Simulation summary

## Pnma IrSi(101) on Pmc21 AlInN2(010) [wurtzite (10-10)]
r2SCAN+rVV10 results
shortest distance across: 1.81 Å
interface dipole: 1.47 eV

## Ca2In on AlGaN2(0001)
DFT-r2SCAN results
interface energy: 0.38 J/m²